Computed values

[r²SCAN+rVV10] bare AlN(10-10), gain peak (mostly the symmetric C-H stretch of CH3 bonded to N) in the infrared difference spectrum (after less before, reacting groups only, field normal to the surface, 20 cm-1 line width) of the step SiMe3(NMe2) → SiMe3* + NMe2*, 0.9 nm² cell (remark: the product may have lower forms): harmonic wavenumber = 2916 cm⁻¹
[HSE06 at r²SCAN's lattice] 4H-SiC (P63mc), interstitial N next to interstitial O, 4H polytype, charge -1, Cs symmetry, local vibrational mode: the highest of 5, mainly a stretch of C-N: harmonic wavenumber = 1300 cm⁻¹
[ωB97X-D3(BJ)] gaseous CoCl2Br, name: bromodichlorocobalt: harmonic wavenumber of normal mode 1 of 6 in order of increasing frequency = 90 cm⁻¹, harmonic wavenumber of normal mode 2 of 6 in order of increasing frequency = 102 cm⁻¹, harmonic wavenumber of normal mode 3 of 6 in order of increasing frequency = 103 cm⁻¹, harmonic wavenumber of normal mode 4 of 6 in order of increasing frequency = 301 cm⁻¹, harmonic wavenumber of normal mode 5 of 6 in order of increasing frequency = 431 cm⁻¹, harmonic wavenumber of normal mode 6 of 6 in order of increasing frequency = 477 cm⁻¹
[HSE06 at r²SCAN's lattice] diamond cubic Si, hydrogen at an interstitial site neighboring nitrogen on a lattice site (H_i–N_Si), charge 0, C3v symmetry, local vibrational mode: the 3rd highest of 3, a bend or wag of H across its bond to Si, 2-fold degenerate: harmonic vibrational frequency (64-site supercell, single k-point) = 595 cm⁻¹